Simulation summary

r²SCAN+rVV10 run on AlGaAs₂ (100) (P4̄m2) [zincblende (110)] on top of BaZrO₃ (100) (Pm3̄m) finished: work of separation = 1.03 J/m², shortest distance across = 1.79 Å, interface dipole = 1.92 eV
r2SCAN meta-GGA run on HfN on β-Ga₂O₃ (001) finished: interface energy = -1.59 J/m²
r²SCAN+rVV10 with HSE06 band edges run on P-4m2 Si3Ge(112) [diamond structure (110)] on I41/amd HfSiO4(101) finished: valence offset (film less substrate) = 3.14 eV, conduction offset (film less substrate) = -3.32 eV
r²SCAN+rVV10 run on Ti₂AlN (0001) (P6₃/mmc) on top of Sb₂Se₃ (101) (Pnma) (remark: this method failed a lab check: work of separation) finished: work of separation = 3.05 J/m²
a dielectric-dependent hybrid with spin–orbit coupling run on β-AlGaO₃/β-AlInₓGa₁₋ₓO₃ (x = 0.25) (substrate: β-Ga₂O₃(001)) finished: electron barrier from the first layer into the second = -0.376 eV, theoretical first layer's gap = 6.044 eV, theoretical second layer's gap = 5.706 eV
r²SCAN+rVV10 run on MoO₂ (001) (P4₂/mnm) on top of GeS (001) (Pnma) (remark: this method failed a lab check: work of separation) finished: work of separation = 0.77 J/m²
r²SCAN+rVV10 run on P63/mmc NiAs(10-10) on Pbca HfO2(011) (remark: this method failed a lab check: work of separation) finished: work of separation = 0.74 J/m²
r²SCAN+rVV10 run on P63/mmc Cd(10-10) on P63mc InN(11-20) finished: shortest distance across = 2.17 Å, interface dipole = -0.59 eV